Mo self-diffusion along the coincidence interface of Mo(110) with Ti-terminated TiN(111) (matched at 14:13 surface cells, rotated by 0.8°, TiN strained by 0.2% and -2.7%) was studied in r2SCAN meta-GGA (remark: this method missed its lab check; an idealized interface), where its activation enthalpy of diffusion in the [-111] direction, including any defect formation enthalpy equals 3.84 eV, its activation enthalpy of diffusion in the [1-12] direction, including any defect formation enthalpy equals 3.84 eV and its minimum activation energy over directions, referenced to bulk diffusion equals -0.57 eV. Ru self-diffusion along the coincidence interface of Ru(0001) with Ti(0001) (matched at 16:13 surface cells, rotated by 13.9°, Ti strained by 2.2% and 2.2%) was studied in r2SCAN meta-GGA (remark: this method missed its lab check; an idealized interface; metastable, as the host can rebuild around the defect), where its activation enthalpy of diffusion in the [2-1-10] direction, including any defect formation enthalpy equals 0.90 eV, its activation enthalpy of diffusion in the [01-10] direction, including any defect formation enthalpy equals 0.90 eV and its minimum activation energy over directions, referenced to bulk diffusion equals -4.37 eV.